DFT results

At the r²SCAN+rVV10 level, tetragonal (P42/nmc) Hf0.5Zr0.5O2 with La on 12.5% of the cation sites and Mo on 6.25% of the cation sites (stress-free, one quasi-random Hf13Zr13La4Mo2O64 cell) (remark: not checked against measurements; the tetragonal cell is distorted, and is tetragonal only on average) shows a bulk modulus (Voigt–Reuss–Hill average) of 169 GPa and a Hill-averaged shear modulus of 52 GPa.

According to DFT (r2SCAN), a F–F defect pair (F$_{i}$–F$_{i}$) in α-GaN (charge -1, Cs symmetry, further mode above the host's phonon bands: the highest of 3, largest on an N with 4 Ga as neighbours) has a vibrational frequency in the harmonic approximation of 775 cm^-1.

At the optB88-vdW on rev-vdW-DF2 geometries level, an ordered monolayer of C6H6O (R-OH → RO* + ½ H2, R = phenyl) on adsorbate-free TiN(100) (molecules packed at 3.74 per nm², 1 to a cell) (remark: not checked against measurements) shows a per-molecule reaction energy ΔE$_r$ (from the uncoated surface and gaseous reactant, ΔE$_r$ < 0 favorable) of -1.89 eV.

According to rev-vdW-DF2, CCHCH$_2$CHCCHCH$_2$CO on Pt(111) has a q$_{ads}$ (Bader) of -0.20 e, a work function change upon adsorption at one adsorbate per 1.29 nm² of -1.03 eV and a highest harmonic vibrational frequency of the adsorbate of 3030 cm^-1.

According to DFT (r2SCAN), diffusion of the interstitial H along the coincidence interface of Al3Sc(111) with Ru(0001) (3:13 interface supercell, azimuthal rotation 16.1°, misfit strain of 2.7% and 2.7% taken up by Ru) (remark: this method missed its lab check; an idealized interface) has a point-defect segregation energy from bulk Al$_3$Sc (negative if exothermic) of -0.64 eV.

According to LAK ΔSCF on r²SCAN geometries, an O atom (neighbours Zn at 1.98 Å (which has 4 O), Zn at 2.00 Å (4 O), In at 2.10 Å (4 O), In at 2.39 Å (6 O)) in non-crystalline In-Zn oxide of metal composition In:Zn = 1:1 (defect-free, melt-quenched sample 6) (remark: not checked against measurements; a learned potential made the glass) has a ΔBE(O 1s) relative to the O mean in the defect-free film of 0.42 eV.

According to optB88-vdW//rev-vdW-DF2, the reaction Rh(cyclo[CCHCHCHCH])* → Rh* + cyclo[CCHCHCHCH]* on Si-terminated MnP-type RhSi(011) (axes b < a < c) precovered with 15.2 Si per nm² (A = 1.58 nm²) (remark: the same calculation in rev-vdW-DF2 missed its lab check on clean surfaces' barriers; the surface itself rearranges; an adsorbed state may be short-lived; the saddle has no imaginary mode on a rigid slab) has an activation barrier relative to the adsorbed reactant of 1.15 eV.

At the ωB97M-V//ωB97X-D3(BJ) level, the gas-phase ligand exchange Ru(acac)2(CO)2 + SiH(CH3)3 → RuH(acac)(CO)2 + Si(CH3)3(OC(CH3)(CHC(CH3)(O))) (acac: acetylacetonate) (remark: not checked against measurements) shows an enthalpy of reaction at 298 K of 12.4 kJ mol⁻¹, a reaction Gibbs free energy (T = 100 °C, p = 1 bar) of -4.0 kJ mol⁻¹, a reaction Gibbs free energy (T = 200 °C, p = 1 bar) of -8.3 kJ mol⁻¹, a reaction Gibbs free energy (T = 300 °C, p = 1 bar) of -12.5 kJ mol⁻¹ and a reaction Gibbs free energy (T = 400 °C, p = 1 bar) of -16.8 kJ mol⁻¹.

According to r²SCAN+rVV10, the band of the Hf-Cl stretch of Cl bonded to Hf (one mode per cell) at the reacting site before the step HfCl3* → HfCl2* + Cl* (earlier: HfCl4 dissociates at its bond to Cl) on bare (-111) surface of monoclinic HfO$_2$ (simulation cell of 1.3 nm²) (remark: not checked against measurements) has a per-cell infrared absorption intensity for light polarized normal to the surface of 34 km/mol.

At the HSE06 on r²SCAN geometries level, heavily germanium-doped BP (F-43m, 2.7×10²¹ dopant atoms/cm³ on 6.25% of the phosphorus sites) (neutral dopants on a regular lattice, r2SCAN cell of the dopant-free crystal, SOC off) (remark: not checked against measurements) shows a p/N$_A$ of 1 and a calculated intrinsic band gap of the host material of 1.964 eV.

At the rev-vdW-DF2//r²SCAN+rVV10 level, the reaction Cl* + H* → HCl(g) (recombinative desorption) at two top atoms that face each other across a trough (Al-Cl and As-H) on otherwise clean AlAs(110) (1.36 nm² cell) (remark: r2SCAN+rVV10 missed its lab check on barriers; no saddle was found) shows a barrier height ΔE‡ of 1.41 eV.

At the PW6B95-D3(BJ)//ωB97X-D3(BJ) level, the insertion reaction SiF$_4$ + GeH$_2$ → GeH$_2$FSiF$_3$ in the gas phase shows an enthalpy of reaction at 298 K of -62.2 kJ mol⁻¹.

According to PBEsol on HSE06 geometries, substitutional Ni on the Sn site (Ni$_{Sn}$) in cassiterite (SnO$_2$) (charge +1, spin 1/2, about C2v symmetry, nucleus: Sn with 6 O at 2.05 to 2.11 Å, 4.13 Å from the atom with the most spin, mean of 4 alike) (remark: the isotropic part lacks core polarization) has an a$_{iso}$(¹¹⁹Sn) of 18.5 MHz and an anisotropic ¹¹⁹Sn hyperfine coupling constant b (A∥ = a + 2b) of -0.27 MHz.

At the ωB97M-V//ωB97X-D3(BJ) level, the gas-phase dissociation YCl2(OSiMe3) → YCl(OSiMe3) + Cl (remark: not checked against measurements) shows a dissociation energy at 0 K of 5.36 eV.

According to LAK on r²SCAN geometries, a Ga atom (neighbours O at 1.82, 1.86, 1.88 and 1.91 Å; nearest metal Zn at 2.98 Å; 2.56 Å from the defect) at interstitial H (charge +1; as a hydroxyl; nearest metals Ga at 2.4 Å, Ga at 2.5 Å, Ga at 2.6 Å, In at 2.8 Å and Zn at 2.8 Å) in amorphous oxide with a metal composition of In:Ga:Zn = 2:3:1 (remark: such values missed their lab check; a learned potential made the glass) has a ⁷¹Ga C_Q of 34.9 MHz and a quadrupolar asymmetry parameter η$_Q$ of 0.50.

According to hybrid DFT (HSE06), a vacancy–Si defect pair (Vac$_{N}$–Si$_{B}$) in BN (F-43m) (charge +1, spin 1/2, about Cs symmetry, nucleus: B with 3 N at 1.52 to 1.55 Å, with the most spin, mean of 2 alike) has a nuclear quadrupole coupling constant of ¹¹B of 0.83 MHz, an electric field gradient asymmetry parameter of 0.37, a spin-up minus spin-down electron count in the atom's Voronoi cell of 0.286 electrons, an atomic s spin population ρ$_s$ (PAW sphere) of 0.029 electrons and a site-projected net spin of p character (PAW sphere) of 0.151 electrons.

At the r²SCAN with a full core hole level, an O atom (of a hydroxyl; neighbours Zn at 1.98 Å (which has 4 O), Zn at 2.15 Å (5 O), In at 2.33 Å (6 O); H at 0.983 Å; 0.98 Å from the defect) at interstitial H (charge +1; as a hydroxyl; nearest metals Zn at 2.4 Å, Zn at 2.4 Å, Zn at 2.5 Å, In at 2.8 Å and Ga at 2.8 Å) in amorphous oxide with a metal composition of In:Ga:Zn = 1:3:6 (smeared by 1 eV, energy axis anchored to the peak position measured for ZnO) (remark: such values missed their lab check; a learned potential made the glass; includes a lasting rearrangement of the glass) shows an O K-edge XANES onset energy at σ = 0.25 Mb of 533.61 eV, an O K-edge absorption centroid position in the 528–548 eV window of 539.22 eV, a position of the 1st of 2 absorption peaks at the O K edge of 536.4 eV and an O K-edge absorption peak energy (2nd of 2 peaks) of 539.1 eV.

At the r²SCAN+rVV10 level, the reaction Si-H + NH3 → Si-NH2 + H2 of one molecule with one Si-H bond in silicon-rich hydrogenated amorphous silicon nitride (SiN:H) with 13% H (modelled as Si52N56H16) (at one 1.49 Å bond picked for a low product, with the attacked Si bonded to 1 H, 2 N and 1 Si, and the leaving H to 1 Si, at the transition state) (remark: the glass is a bond-switching model) shows a partial charge of the attacked silicon from Bader analysis of 2.51 e, a net atomic charge of the leaving H from Bader analysis of -0.50 e, a Bader charge of the molecule-derived N of -1.50 e and a Bader charge on the transferred H atom of 0.35 e.

According to r²SCAN+rVV10, the reaction Te-O + H2O → Te-OH + H-O of one molecule with one Te-O bond in glassy TeO$_2$ (for one 2.11 Å Te–O bond chosen for its low-energy transition state, attacked Te coordinated by 4 O, leaving O by 2 Te, Te–O–Te angle 125°) (remark: a learned potential made the glass; other bonds change too) has a ΔZPE‡ relative to the separated gas molecule and glass host of -0.01 eV and a zero-point vibrational energy correction to the reaction energy (isolated molecule and bare glass as reactants) of 0.08 eV.

According to DFT (r2SCAN), substitutional Au on the C site (Au$_{C}$) in beta-SiC (defect charge of +1) (remark: rough, as its electronic state depends on the k-points) has an on-site spring constant k$_{min}$ of gold in the most compliant direction of 14.9 eV/Å², an on-site force constant of Au along the intermediate principal axis of 15.2 eV/Å² and an Au self-force constant along the stiffest principal axis of 20.9 eV/Å².

According to r²SCAN+rVV10, scandium-doped ZrO$_2$ in the polar Pca2_1 phase, Sc on 12.5% of cation sites with compensating V_O on 3.12% of O sites (coherently strained (001) film, +2% biaxial, disorder represented by one Zr$_{28}$Sc$_4$O$_{62}$ quasirandom cell, single ferroelectric domain, 1-axis long, 3-axis parallel to the fluorite-referenced polarization) (remark: not checked against measurements; the polar phase is strongly distorted) has an elastic stiffness coefficient c11 (Voigt notation) of 242 GPa, an elastic stiffness coefficient c22 (Voigt notation) of 343 GPa, an elastic stiffness coefficient c33 (Voigt notation) of 357 GPa, an elastic stiffness coefficient c23 (Voigt notation) of 107 GPa, an elastic stiffness coefficient c13 (Voigt notation) of 77 GPa and an elastic stiffness coefficient c12 (Voigt notation) of 69 GPa.

According to RPBE//rev-vdW-DF2, the reaction Mo(C6H6)2(g) + 10 O3(g) → Mo(s) + 12 CO2(g) + 6 H2O(g) (remark: this method missed its lab check, putting depositions too far uphill) has a reaction energy (electronic) of -77.23 eV, a reaction free energy ΔG(T = 200 °C, p$_i$ = 1 bar for each gas) of -81.50 eV, a reaction free energy ΔG(T = 300 °C, p$_i$ = 1 bar for each gas) of -82.50 eV and a reaction free energy ΔG(T = 400 °C, p$_i$ = 1 bar for each gas) of -83.48 eV.

According to DFT-LDA, perovskite KNbO3 (stress-free, space group R3m, pseudocubic axes a ≤ b ≤ c) (remark: the same calculation in r2SCAN+rVV10 missed its lab check; the cell is polar, so this may be a frozen ferroelectric's response; one mode may be slightly unstable) has an a-axis soft-mode contribution normalized to the a-axis ionic dielectric constant of 0.74 and a soft-mode fraction of the ionic dielectric constant along b of 0.74.

At the PBEsol ΔSCF on r²SCAN+rVV10 geometries level, a Ge atom (in GeH3; bonded to 3 H, and to N of the surface) of reacted GeH4 (split into GeH3 (on N and Si) and H (on Si)) on bare β-Si3N4(0001) (coverage 0.67 per nm²) (remark: not checked against measurements; the surface is metastable, as it has a lower form; a 3p hole stands in for the 3d one; other products may be lower) shows a germanium 3d5/2 core-electron binding energy shift (ΔCEBE) from Ge bonded to 4 H in gaseous GeH$_4$ of 0.31 eV.

According to PBEsol ΔSCF on r²SCAN geometries, a N–Ga defect pair (N$_{O}$–Ga$_{Hf}$) in ordered Hf$_{0.5}$Zr$_{0.5}$O$_2$ (Pc) (polar orthorhombic phase, Hf and Zr in alternate (001) planes, charge +2, on the O site with 2 Hf at 2.12 to 2.24 Å and 2 Zr at 2.15 to 2.26 Å, atom: O with 1 N at 1.47 Å, 1 Hf at 2.25 Å and 2 Zr at 2.26 to 2.30 Å, 1.5 Å from the defect) (remark: such values missed their lab check) has an oxygen 1s core-electron binding energy minus its value at the same site in the defect-free lattice of 2.20 eV and an O 1s XPS chemical shift vs. the mean of all oxygen sites in the defect-free crystal of 2.42 eV.

According to PBE0-D3(BJ)/SMD//B3LYP-D4, Ge-O bond breaking in the cluster Ge(GeH$_3$)$_3$-OGeH$_3$, modelling the native oxide of germanium, by HF in aqueous solution (microsolvated by 3 extra waters, 1 mol/L etchant, associative route) (remark: this method missed its lab check; rough, as its top isn't a saddle) has an activation free energy at 25 °C (largest rise from the reactants or any earlier minimum) of 73.1 kJ mol⁻¹ and a log10 of the reaction rate per bond in 1/s from the Eyring equation at 25 °C with 1 M etchant of 0.0.

At the hybrid DFT (HSE06) level, Ge on In's site next to N on O's site in bixbyite In2O3 (Ia-3) (in its lowest form at each charge) (remark: the supercell may bias an open shell's anisotropy; not checked against measurements) shows a minimum dE_f/dε over defect orientations for biaxial tensile strain in the (001) plane, q = +3, E$_F$ at the VBM of -115 meV/%, a (dE_f/dε_∥)_max over orientations, (001) biaxial strain, tension positive, q = +3, E$_F$ = E$_{VBM}$ of 64 meV/%, a dE_f/dε for uniaxial stress ∥ [110] (ε > 0 in tension, q = +3, E$_F$ = E$_{VBM}$, min. over orientations) of -83 meV/% and a maximum strain derivative of the defect formation energy over orientations, uniaxial tension along [110], charge state +3, Fermi level at the VBM of 53 meV/%.

At the DFT (r2SCAN) level, B1-phase AlN with In occupying 4.17% and La occupying 4.17% of cation sites (zero stress, one Al$_{44}$In$_2$La$_2$N$_{48}$ special quasirandom structure (SQS)) (remark: not checked against measurements) shows a lattice constant a of 4.154 Å.

At the HSE06 ΔSCF on r²SCAN+rVV10 geometries level, a Pt atom (in C8H13Pt; bonded to 3 C, and to Ge of the surface) of reacted Pt(MeCp)Me3 (split into C8H13Pt (on Ge and Si) and CH3 (on Si)) on bare Si$_{0.5}$Ge$_{0.5}$(100) in the p(2×2) buckled-dimer reconstruction (adsorbed at an areal density of 0.82/nm²) (remark: its lab check passed, but had no case like this; one random arrangement of the alloy; its calibration, in a metal, may not carry over; other products may be lower; less sure, as electrons probably drifted into a level that the hole pulls down; less sure for a transition metal in a compound) shows a Pt 4f7/2 core-level binding energy (CLBE, from the surface's pre-adsorption vacuum level, aligned to one measured peak) of 77.81 eV.

At the HSE06 (relaxed in HSE06) level, (O$_2$)_i in a-GaZnO (Ga:Zn = 1:2) (adjacent to a void, where the charge 0 state is a triplet O$_2$ molecule with one O bound to Zn (2.49 Å) and one bound to no metal) (remark: a learned potential made the glass; not checked against measurements, and a related check on crystals missed; one site in one model) shows a (0/2−) defect level below the bottom of the conduction band of 0.68 eV, a (0/−) defect level below the bottom of the conduction band of 0.72 eV and a (−/2−) defect level below the bottom of the conduction band of 0.63 eV.

According to PBE0-D3(BJ)/SMD//B3LYP-D4, the breaking of the silicon–silicon bond in SiH$_2$F-SiH$_3$ (a molecular model of silicon) by the F⁻ anion with the NH$_4$⁺ cation in water (extra explicit H2O: 3, etchant: 1 mol/L, preassociated, mechanism: associative) (remark: this method missed its lab check; no saddle was found, so a constrained structure stands in for it) has a G$_{rel}$ of the 1st TS (forming Si–F bond, 25 °C, zero at separated reactants) of 27.2 kJ mol⁻¹.

At the HSE06 ΔSCF on r²SCAN+rVV10 geometries level, a surface Zn atom (bonded to 3 S, and to Cl of the adsorbate; 0.3 Å below the adsorbate-free surface's top heavy atom) beside intact adsorbed SiMe3Cl on bare zinc-blende ZnS(110) (coverage 0.82 per nm²) (remark: its lab check passed, but had no case like this; its calibration, in a metal, may not carry over) shows a Zn 2p3/2 core-level binding energy (CLBE, from the surface's pre-adsorption vacuum level, aligned to one measured peak) of 1027.43 eV.